{"formula": "a vacancy of W in free-standing monolayer 2H-WTe2", "xc": "rev-vdW-DF2", "remark": "such values missed their lab check", "ε(-/2-) − E_v [eV]": 1.41, "E_c − ε(-/2-) [eV]": -0.31, "(-1/-2) transition level referenced to vacuum [eV]": -3.49}
{"formula": "cubic W (wolfram)", "sg": "Im-3m", "case": "under [221] uniaxial tensile stress", "xc": "DFT-r2SCAN", "volume change at 30% tensile strain [%]": 13.0}
{"formula": "a-InZnO (In:Zn = 1:3)", "case": "O atom (bonded to 2 In and 1 Zn; 3.10 Å from the defect) at an O vacancy (charge +2; the missing O was bonded to 4 Zn; nearest metals Zn at 2.4 Å, Zn at 2.5 Å, Zn at 2.6 Å, Zn at 2.6 Å and Zn at 3.3 Å)", "xc": "HSE06 on r2SCAN geometries", "remark": "such values missed their lab check; a learned potential made the glass; includes a lasting rearrangement of the glass", "¹⁷O C_Q [MHz]": 4.08}
{"formula": "molybdenite (molybdenum(IV) sulfide)", "sg": "P63/mmc", "case": "W(i)", "xc": "r2SCAN+rVV10 with HSE06 band edges", "remark": "a lower state may be missing; such peaks were too low in GaN", "emission maximum assuming radiative electron capture by a center of charge +2 [eV]": 0.76}